formula, symmetry, functional, lattice parameter along the a axis [Å], b [Å], lattice parameter c [Å], volumetric mass density [g/cc], mean nearest-neighbour distance [Å], shortest Se–X distance (X in the first shell) [Å]
Se6SnTe2Zr3, "P1, no. 1", r2SCAN+D3(BJ), 6.707, 7.744, 7.841, 5.537, 2.699, 2.624